Ni(111) [Fm-3m]/CaCO<sub>3</sub>(0001) [R-3c] interface by r²SCAN+rVV10 with HSE06 band edges (remark: this method failed a lab check: a barrier's change between two metals on one substrate) -> Schottky barrier height for electrons 3.85 eV, Schottky barrier height for holes 3.29 eV
In(101) deposited on YF<sub>3</sub>(001) (β-YF3 type) by r²SCAN+rVV10 with HSE06 band edges -> Schottky barrier height for electrons 3.92 eV
CoGa<sub>3</sub>(001) [P4<sub>2</sub>/mnm]/CdS(110) [F-43m] interface by r²SCAN+rVV10 with HSE06 band edges (remark: this method failed a lab check: a barrier's change between two metals on one substrate) -> Schottky barrier height for electrons -0.0545 eV, Schottky barrier height for holes 2.16 eV
Au(100) [Fm-3m]/HfSiO<sub>4</sub>(110) [I4<sub>1</sub>/amd] interface by r²SCAN+rVV10 with HSE06 band edges (remark: this method failed a lab check: a barrier's change between two metals on one substrate) -> Schottky barrier height for electrons 2.39 eV, Schottky barrier height for holes 4.90 eV
Pd–BAs(110) interface by r²SCAN with HSE06 band edges (remark: this method failed a lab check: a barrier's change between two contacts on one III–V crystal; this method failed a lab check: a barrier's change between two nitrides or other such compounds on Si or Ge) -> Schottky barrier height for electrons 1.38 eV, Schottky barrier height for holes 0.380 eV
Fm-3m Al(111) on Pnma Ca2Sn(100) by r²SCAN+rVV10 with HSE06 band edges (remark: this method failed a lab check: a barrier's change between two metals on one substrate) -> Schottky barrier height for electrons 0.320 eV, Schottky barrier height for holes 0.0591 eV
Cu(111) on Ti-ended CaTiO3(010) (orthorhombic perovskite structure) by r²SCAN+rVV10 with HSE06 band edges -> Schottky barrier height for electrons 0.377 eV
Pd(100) [Fm-3m]/TaON(111) [P2<sub>1</sub>/c] interface by r²SCAN+rVV10 with HSE06 band edges (remark: this method failed a lab check: a barrier's change between two metals on one substrate) -> Schottky barrier height for electrons 0.797 eV, Schottky barrier height for holes 2.28 eV
1L-WS<sub>2</sub>/PtTe by r²SCAN+rVV10 with HSE06 band edges (remark: this method failed a lab check: a barrier's change between two contacts, against spectra) -> Schottky barrier height for electrons 1.02 eV, Schottky barrier height for holes 1.05 eV
Nb<sub>3</sub>Si<sub>2</sub>(100) [P4/mbm]/Te<sub>2</sub>SO<sub>7</sub>(010) [Pmn2<sub>1</sub>] interface by r²SCAN+rVV10 with HSE06 band edges (remark: this method failed a lab check: a barrier's change between two metals on one substrate) -> Schottky barrier height for electrons 1.91 eV, Schottky barrier height for holes 2.91 eV
CaGe–Si(110) interface by r²SCAN with HSE06 band edges -> Schottky barrier height for electrons 0.739 eV, Schottky barrier height for holes 0.380 eV
Mg(10-10) [P6<sub>3</sub>/mmc]/RbCaF<sub>3</sub>(100) [Pm-3m] interface by r²SCAN+rVV10 with HSE06 band edges (remark: this method failed a lab check: a barrier's change between two metals on one substrate) -> Schottky barrier height for electrons 1.47 eV, Schottky barrier height for holes 7.25 eV
TiGe<sub>2</sub>–SiGe(001) interface by r²SCAN with HSE06 band edges -> Schottky barrier height for electrons 0.746 eV, Schottky barrier height for holes 0.288 eV
Bi<sub>3</sub>Se<sub>4</sub>(0001) [R-3m]/PtO<sub>2</sub>(110) [Pnnm] interface by r²SCAN+rVV10 with HSE06 band edges (remark: this method failed a lab check: a barrier's change between two metals on one substrate) -> Schottky barrier height for electrons 0.749 eV, Schottky barrier height for holes 1.36 eV
Nb–CdZnTe<sub>2</sub>(110) interface by r²SCAN with HSE06 band edges (remark: this method failed a lab check: a barrier's change between two contacts on one III–V crystal; this method failed a lab check: a barrier's change between two nitrides or other such compounds on Si or Ge) -> Schottky barrier height for electrons 0.446 eV, Schottky barrier height for holes 1.03 eV
LaS(100) [Fm-3m]/Ba<sub>3</sub>Nb<sub>2</sub>O<sub>8</sub>(01-12) [R-3m] interface by r²SCAN+rVV10 with HSE06 band edges (remark: this method failed a lab check: a barrier's change between two metals on one substrate) -> Schottky barrier height for electrons 0.625 eV, Schottky barrier height for holes 5.56 eV
ScSe(100) [Fm-3m]/Ba<sub>2</sub>ZnO<sub>3</sub>(001) [C2/c] interface by r²SCAN+rVV10 with HSE06 band edges (remark: this method failed a lab check: a barrier's change between two metals on one substrate) -> Schottky barrier height for electrons 0.474 eV, Schottky barrier height for holes 4.00 eV
Sb(0001) [R-3m]/NiPS<sub>3</sub>(001) [C2/m] interface by r²SCAN+rVV10 with HSE06 band edges (remark: this method failed a lab check: a barrier's change between two metals on one substrate) -> Schottky barrier height for electrons 0.950 eV, Schottky barrier height for holes 2.04 eV
1L-HfS<sub>2</sub>/NbSe<sub>2</sub> by r²SCAN+rVV10 with HSE06 band edges (remark: this method failed a lab check: a barrier's change between two contacts, against spectra) -> Schottky barrier height for electrons 0.843 eV, Schottky barrier height for holes 1.21 eV
Cu(001) deposited on LaInO<sub>3</sub>(100) (orthorhombic perovskite type) by r²SCAN+rVV10 with HSE06 band edges -> Schottky barrier height for electrons 1.41 eV
amorphous Zr<sub>0.8</sub>La<sub>0.2</sub>O<sub>1.9</sub>–4H-SiC interface by r²SCAN with hybrid band edges (remark: a learned potential made the glass; this method failed a lab check: barrier for electrons) -> band offset CBM(Zr<sub>0.8</sub>La<sub>0.2</sub>O<sub>1.9</sub>) − CBM(4H-SiC) 0.400 eV
TaN(10-10) [P-6m2]/Ca<sub>3</sub>PN(100) [Pm-3m] interface by r²SCAN+rVV10 with HSE06 band edges (remark: this method failed a lab check: a barrier's change between two metals on one substrate) -> Schottky barrier height for electrons 0.558 eV, Schottky barrier height for holes 1.06 eV
TaO<sub>2</sub>(110) [P4<sub>2</sub>/mnm]/GeO<sub>2</sub>(100) [P4<sub>2</sub>/mnm] interface by r²SCAN+rVV10 with HSE06 band edges (remark: this method failed a lab check: a barrier's change between two metals on one substrate) -> Schottky barrier height for electrons -0.508 eV, Schottky barrier height for holes 4.26 eV
Ca<sub>5</sub>Si<sub>3</sub>–Ge(001) interface by r²SCAN with HSE06 band edges -> Schottky barrier height for electrons 0.266 eV, Schottky barrier height for holes 0.386 eV
Y on AlGaAs2(110) by r²SCAN with HSE06 band edges (remark: this method failed a lab check: a barrier's change between two contacts on one III–V crystal; this method failed a lab check: a barrier's change between two nitrides or other such compounds on Si or Ge) -> Schottky barrier height for electrons 0.584 eV, Schottky barrier height for holes 1.15 eV
Cu<sub>2</sub>SnTe<sub>3</sub>(101) [Imm2]/CeO<sub>2</sub>(111) [Fm-3m] interface by r²SCAN+rVV10 with HSE06 band edges (remark: this method failed a lab check: a barrier's change between two metals on one substrate) -> Schottky barrier height for electrons 0.763 eV, Schottky barrier height for holes 2.71 eV
LaSi<sub>2</sub>–InAlP<sub>2</sub>(001) interface by r²SCAN with HSE06 band edges (remark: this method failed a lab check: a barrier's change between two contacts on one III–V crystal; this method failed a lab check: a barrier's change between two nitrides or other such compounds on Si or Ge) -> Schottky barrier height for electrons 1.04 eV, Schottky barrier height for holes 1.19 eV
P63/mmc Tc(0001) on C2/c Al2Ge2O7(110), fit 2 by r²SCAN+rVV10 with HSE06 band edges (remark: this method failed a lab check: a barrier's change between two metals on one substrate) -> Schottky barrier height for electrons 1.30 eV, Schottky barrier height for holes 4.36 eV
TaO<sub>2</sub>(110) [P4<sub>2</sub>/mnm]/ZnSiO<sub>3</sub>(100) [C2/c] interface by r²SCAN+rVV10 with HSE06 band edges (remark: this method failed a lab check: a barrier's change between two metals on one substrate) -> Schottky barrier height for electrons 1.82 eV, Schottky barrier height for holes 3.73 eV
1L-α-In<sub>2</sub>Se<sub>3</sub> (octahedral In down)/Nb<sub>2</sub>CS<sub>2</sub> by r²SCAN+rVV10 with HSE06 band edges (remark: this method failed a lab check: a barrier's change between two contacts, against spectra) -> Schottky barrier height for electrons 0.400 eV, Schottky barrier height for holes 1.14 eV
1L-arsenene/Ru(0001) by r²SCAN+rVV10 with HSE06 band edges (remark: the sheet didn't stay whole; this method failed a lab check: a barrier's change between two contacts, against spectra) -> Schottky barrier height for electrons 0.838 eV, Schottky barrier height for holes 1.27 eV
TaS<sub>3</sub>(10-1) [P2<sub>1</sub>/m]/Si(111) [Fd-3m] interface by r²SCAN+rVV10 with HSE06 band edges (remark: this method failed a lab check: a barrier's change between two metals on one substrate) -> Schottky barrier height for electrons 0.136 eV, Schottky barrier height for holes 0.980 eV